{"formula": "trigonal Cd2LaS3", "sg": "P-3m1, trigonal", "xc": "r2SCAN", "lowest optical phonon at the zone centre (negative if imaginary) [cm⁻¹]": 56.69}
{"formula": "hexagonal CaPt3B", "sg": "P-6m2, hexagonal", "xc": "PBEsol", "lowest optical phonon at the zone centre (negative if imaginary) [cm⁻¹]": 90.29, "resistivity from phonons at 300 K (in the basal plane) [μΩ cm]": 7.873, "resistivity from phonons at 300 K (along c) [μΩ cm]": 8.216, "electron-phonon coupling constant λ": 0.112, "electrons' mean free path at 300 K [nm]": 35.52}